Simulation summary

Co at the Σ9 (111)/(1̄1̄5) asymmetric [11̄0] tilt boundary of an fcc Cu bicrystal (Cu-site substitution at the loosest site, GB area per solute 1.00 nm²) was studied in r2SCAN meta-GGA (remark: this method missed its lab check), where its segregation energy from a substitutional site in bulk Cu (negative if bound) equals 0.03 eV.